[PET-MAD-S 1.6 (machine-learned potential)] orthorhombic ordered AgCl₀.₅Br₀.₅ (space group Fmm2): enthalpy of formation = -0.5 eV/atom
[r²SCAN+D3(BJ)-ATM] cubic InRh₄Se₈ (space group F4̄3m): enthalpy of formation = -0.5 eV/atom
[PBEsol] MnFeB2 (space group Amm2): enthalpy of formation = -0.5 eV/atom
[HSE06] LaRhNiP2 (space group P4/nmm) (remark: doubtful: it includes the strain energy of another functional's geometry): enthalpy of formation = -1.2 eV/atom
[HSE06] rhombohedral BiIr₄As₃S₄ (space group R3): enthalpy of formation = -0.6 eV/atom
[MS1] triclinic ordered LiAl₀.₅Ga₀.₅TeSe (space group P1) (remark: doubtful: it includes the strain energy of another functional's geometry): enthalpy of formation = -0.9 eV/atom
[MACE-MPA-0 (machine-learned potential)] Fe12Ga2SiGe (space group I4/mmm): enthalpy of formation = -0.2 eV/atom
[vdW-DF-C09] Ta6C5N (space group Amm2) (remark: doubtful: it includes the strain energy of another functional's geometry): enthalpy of formation = -0.5 eV/atom
[MS-B86bl] cubic Al₂CoRh (space group Fm3̄m) (remark: doubtful: it includes the strain energy of another functional's geometry): enthalpy of formation = -0.9 eV/atom
[PBEsol] orthorhombic PdScP (space group Pnma): enthalpy of formation = -1.3 eV/atom
[WC] monoclinic ordered CuAlS₀.₅Se₁.₅ (space group C2) (remark: doubtful: it includes the strain energy of another functional's geometry): enthalpy of formation = -0.7 eV/atom
[OFR2] tetragonal NiFeCaAs₂ (space group I4̄m2) (remark: not the ground state; doubtful: it includes the strain energy of another functional's geometry): enthalpy of formation = -0.6 eV/atom